Calculated properties

DFT-r2SCAN gives the (20-1) Y2Fe2Si2C surface (C2/m, #12) (outermost layer Si, subsurface Fe) an outer atoms move out from slab middle (Si) of 0.02 Å.

DFT-HSE06 gives the (110) NaIO2F2 surface (Cmcm, #63) (outermost layer half a layer of Na, subsurface F, from the bulk band edges) an electron affinity of 2.0 eV.

r2SCAN with HSE06 band edges predicts that a Co dopant on an Ag site (Co_Ag) in AgNO3 (R3c, #161) (chemical potentials set by the host's decomposition products) (remark: further charges may be stable) has a formation energy with Fermi level at valence band top (charge +2) of 0.38 eV, a formation energy with Fermi level at valence band top (charge +1) of 0.68 eV and a formation energy with Fermi level at valence band top (charge 0) of 3.16 eV.

DFT-r2SCAN predicts that the (110) Cu2ScO4 surface (I41/a, #88) (outermost layer O, subsurface Sc, from the bulk band edges) has an electron affinity of 5.7 eV.

DFT-r2SCAN predicts that a vacancy–Mg defect pair (V_Zn–Mg_Zn) in ZnO has a lowest energy found relative to the nearest pair (charge -2, 4.56 Å apart) of -0.02 eV.

DFT-r2SCAN predicts that the (110) surface of Gd2ZrO5 (Cmcm) (ending in 2 O over O) has an outer atoms move out from slab middle (O) of -0.03 Å.

DFT-HSE06 gives a random solid solution of SiGeON2 (Cmc21, #36) a computed band gap with spin-orbit coupling of 5.36 eV and a computed gap bowing of 0.89 eV.

DFT-r2SCAN predicts that N on O's site next to Zn on Ga's site in β-Ga2O3 (C2/m) (remark: N_O–Zn_Ga(+1) is lower with its parts further apart; N_O–Zn_Ga(+1) has rearranged away from the named sites; the host may rearrange around N_O–Zn_Ga(+1)) has a transition level above valence band (+2/+1) of 0.80 eV and a transition level above valence band (+1/0) of 0.64 eV.